Calculated properties

At the r2SCAN level, hexagonal Zr4SiC2Sb in P-6m2 shows a second-order elastic constant C11 of 213 GPa, a second-order elastic constant C12 of 108 GPa, a second-order elastic constant C13 of 114 GPa, a second-order elastic constant C33 of 258 GPa and a second-order elastic constant C44 of 111 GPa.
At the r2SCAN level, Bi7Ir3O18 in Cm shows a second-order elastic constant C46 of 5.1 GPa.
According to r2SCAN, Rb5InPb8 in R-3m has a second-order elastic constant C11 of 26.3 GPa, a second-order elastic constant C12 of 8.9 GPa, a second-order elastic constant C13 of 6.9 GPa, a second-order elastic constant C33 of 35.2 GPa, a second-order elastic constant C44 of 4.7 GPa and a second-order elastic constant C14 of 2.1 GPa.
At the r2SCAN level, tetragonal Sr2Pt4Ga3Sb in P-4m2 shows a second-order elastic constant C11 of 156 GPa, a second-order elastic constant C12 of 58.8 GPa, a second-order elastic constant C13 of 93.0 GPa, a second-order elastic constant C33 of 143 GPa, a second-order elastic constant C44 of 29.6 GPa and a second-order elastic constant C66 of 4.7 GPa.
According to r2SCAN, monoclinic Ba(O2)2 in P21/c has a second-order elastic constant C46 of 1.9 GPa.
According to r2SCAN, triclinic BaAg2ZnF8 in P-1 has a second-order elastic constant C44 of 20.4 GPa, a second-order elastic constant C55 of 19.8 GPa, a second-order elastic constant C66 of 40.7 GPa, a second-order elastic constant C14 of -3.6 GPa, a second-order elastic constant C15 of -7.5 GPa and a second-order elastic constant C16 of -12.3 GPa.
At the r²SCAN+rVV10 level, triclinic C38H30S2 in P-1 shows a second-order elastic constant C44 of 6.6 GPa, a second-order elastic constant C55 of 7.8 GPa, a second-order elastic constant C66 of 3.8 GPa, a second-order elastic constant C14 of 0.0 GPa, a second-order elastic constant C15 of -2.4 GPa and a second-order elastic constant C16 of -0.3 GPa.
At the r²SCAN+rVV10 level, monoclinic Pd2N2F3 in C2/m shows a second-order elastic constant C11 of 143 GPa, a second-order elastic constant C12 of 12.9 GPa, a second-order elastic constant C13 of 59.3 GPa, a second-order elastic constant C22 of 36.6 GPa, a second-order elastic constant C23 of 7.4 GPa and a second-order elastic constant C33 of 102 GPa.